First-principles data

Calculations on 4H-SiC (P63mc) with Mg on 2.78% of the C sites (1.3×10²¹ cm⁻³) (periodic array of neutral dopants, site beside 4 Si (quasi-cubic), at the undoped r2SCAN lattice, site symmetry 1, no spin-orbit coupling) with HSE06 on r²SCAN geometries (remark: not checked against measurements; another form is close in energy, and other methods may prefer it) yield a calculated centroid of the lowest in-gap impurity band above the VBM of 1.59 eV, a calculated E_min(IB) − E_VBM for the lowest in-gap impurity band of 1.47 eV, a calculated E_top − E_VBM of the lowest in-gap impurity band of 1.76 eV, a lowest in-gap IB filling of 100 %, a PDOS weight on Mg of the lowest in-gap impurity state of 5 % and a weight on Mg neighbor sites of the lowest-lying impurity band in the gap of 42 %.
With DFT (r2SCAN), we obtain for the 4H polytype of SiC (P6₃mc) with cadmium substituted for 2.78% of its carbon atoms (1.3×10²¹ dopants per cm³) (uncharged dopants in a regular array, each on a hexagonal site next to 4 silicon atoms, r2SCAN lattice as before doping, 3m symmetry at the dopant, SOC ignored) (remark: not checked against measurements; another form is close in energy, and other methods may prefer it) a calculated centroid of the lowest in-gap impurity band above the VBM of 1.65 eV, a calculated E_min(IB) − E_VBM for the lowest in-gap impurity band of 1.52 eV, a calculated E_top − E_VBM of the lowest in-gap impurity band of 1.72 eV, a lowest in-gap IB filling of 100 %, a PDOS weight on Cd of the lowest in-gap impurity state of 29 % and a weight on Cd neighbor sites of the lowest-lying impurity band in the gap of 29 %.
With HSE06 on r²SCAN geometries, we obtain for 4H-SiC:Ti (P63mc, 1.56% of C sites, [Ti] = 7.6×10²⁰ cm⁻³) (ordered array of neutral impurities on quasi-cubic (k) sites, 4 nearest-neighbor Si, pure host's r2SCAN lattice, local symmetry C_1h, spin-orbit coupling neglected) (remark: not checked against measurements) a calculated centroid of the lowest in-gap impurity band above the VBM of 1.11 eV, a calculated E_min(IB) − E_VBM for the lowest in-gap impurity band of 1.02 eV, a calculated E_top − E_VBM of the lowest in-gap impurity band of 1.26 eV, a lowest in-gap IB filling of 100 %, a PDOS weight on Ti of the lowest in-gap impurity state of 45 % and a weight on Ti neighbor sites of the lowest-lying impurity band in the gap of 23 %.
Calculations on a 3C-SiC crystal (F-43m) with 1.5×10²¹ titanium atoms per cubic centimeter incorporated on 3.12% of its carbon sites (neutral dopants in a periodic supercell, lattice constants fixed at the undoped r2SCAN values, 3m site symmetry, without SOC) with DFT (r2SCAN) (remark: not checked against measurements) yield a calculated centroid of the lowest in-gap impurity band above the VBM of 1.19 eV, a calculated E_min(IB) − E_VBM for the lowest in-gap impurity band of 1.02 eV, a calculated E_top − E_VBM of the lowest in-gap impurity band of 1.34 eV, a lowest in-gap IB filling of 100 %, a PDOS weight on Ti of the lowest in-gap impurity state of 45 % and a weight on Ti neighbor sites of the lowest-lying impurity band in the gap of 22 %.